monoclinic HfO2, Sc on the Hf site, charge +1, spin 1, about C1 symmetry, nucleus: Sc with 7 O at 2.11 to 2.21 Å, part of the defect, 2.16 Å from the atom with the most spin
functional: hybrid DFT (HSE06)
remark: not checked against measurements; a lower, rearranged state exists
scandium-45 quadrupole coupling constant (QCC): 9.43 MHz
asymmetry of the EFG tensor: 0.87